First-principles data

According to MS-PBEl, ScNbMnFe (P4₂/mmc) has a magnetic moment of 0.00 μB per atom.